First-principles data

| Crystal | System | Theory | Remark | Ionization energy [eV] |
|---|---|---|---|---|
| InSb₃Se₂Te₄ | atomically thin sheet | HSE | doubtful | 5.24 |
| Sn₃PbS₂Se₂ | atomically thin sheet, under an in-plane biaxial strain of +1.5% | r²SCAN | doubtful | 4.76 |
| ZrSSe | atomically thin sheet, under an in-plane biaxial strain of +2% | HSE | doubtful | 6.37 |
| PtSe2 | sheet, +1.2% biaxial strain in its plane | revPBE | - | 5.75 |